formula & space group & case & method & enthalpy of formation [eV per atom] \\
\hline
hexagonal GaTe & P6₃/mmc & ultrathin sheet, 1-layer & r²SCAN+D3(BJ) & -0.37 \\
BiTaN2S & P-6m2 & - & PET-MAD-S 1.6 (machine-learned potential) & -0.48 \\